Simulation summary

SevenNet-0 (machine-learned potential) gives Li5CuO4 (C2/m) a GH of 34.74 GPa, a VRH-averaged elastic modulus E of 88.37 GPa, a ν (Hill average) of 0.272, a polycrystalline longitudinal sound velocity of 6.351 km s⁻¹, a S-wave velocity of the polycrystalline material of 3.554 km s⁻¹ and a Debye temperature (elastic) of 550.4 K.
PET-OMat-S (machine-learned potential) gives W3MoN4 (Pmn21) a GH of 135.0 GPa, a VRH-averaged elastic modulus E of 359.7 GPa, a ν (Hill average) of 0.332, a polycrystalline longitudinal sound velocity of 6.155 km s⁻¹, a S-wave velocity of the polycrystalline material of 3.087 km s⁻¹ and a Debye temperature (elastic) of 473.7 K.
SevenNet-0 (machine-learned potential) gives double perovskite Sr2IrCuO6 (remark: not the ground state; doubtful: it relaxed to a cell whose proportions differ from the given one's by over 8%) a GH of 37.50 GPa, a VRH-averaged elastic modulus E of 100.3 GPa, an elastic tensor component C11 of 167.2 GPa, an elastic tensor component C12 of 78.00 GPa, an elastic tensor component C13 of 80.32 GPa and an elastic tensor component C33 of 122.8 GPa.
DFT-PBEsol predicts that Zn8S5Te3 (Cm) has a GH of 28.44 GPa, a VRH-averaged elastic modulus E of 74.33 GPa and a ν (Hill average) of 0.307.
MACE-MPA-0 (machine-learned potential) gives CoNiCuAl (F-43m) a GH of 61.73 GPa, a VRH-averaged elastic modulus E of 165.0 GPa, an elastic tensor component C11 of 196.9 GPa, an elastic tensor component C12 of 153.8 GPa, an elastic tensor component C44 of 120.6 GPa and a ν (Hill average) of 0.336.
MACE-MPA-0 (machine-learned potential) gives La3Cu2Sn2 (Immm) a GH of 18.56 GPa, a VRH-averaged elastic modulus E of 49.27 GPa, a ν (Hill average) of 0.328, a polycrystalline longitudinal sound velocity of 3.292 km s⁻¹, a S-wave velocity of the polycrystalline material of 1.667 km s⁻¹ and a Debye temperature (elastic) of 183.8 K.
DFT-r2SCAN predicts that SrAl2O4 (C2) has a GH of 47.19 GPa, a VRH-averaged elastic modulus E of 119.6 GPa, a ν (Hill average) of 0.268, a polycrystalline longitudinal sound velocity of 6.490 km s⁻¹, a S-wave velocity of the polycrystalline material of 3.656 km s⁻¹ and a Debye temperature (elastic) of 504.7 K.
PET-OMat-S (machine-learned potential) gives Cd3ZnTe2Se2 (C2) a GH of 16.53 GPa, a VRH-averaged elastic modulus E of 43.70 GPa, a maximum zone-centre vibrational frequency of the computational cell of 185.5 cm-1, a ΔE_mix vs. I-42m Cd3ZnTe4 and I-42m Cd3ZnSe4 of 7.755 meV/atom, a ν (Hill average) of 0.322 and a polycrystalline longitudinal sound velocity of 3.407 km s⁻¹.